Computed values

β-Si3N4 (0001) surface without adsorbates, B atom (in BF2; bonded to 2 F, and to N of the surface) of reacted BF3 (split into BF2 (on N and Si) and F (on Si)), coverage 0.67 × 10¹⁴ cm⁻²; r2SCAN ΔSCF on r2SCAN+rVV10 geometries (remark: its lab check passed, but had no case like this; the surface is metastable, as it has a lower form; other products may be lower; less sure, as electrons probably drifted into a level that the hole pulls down); B 1s core ionization energy (relative to the vacuum level of the surface with no adsorbate, calibrated using one experimental peak) 200.11 eV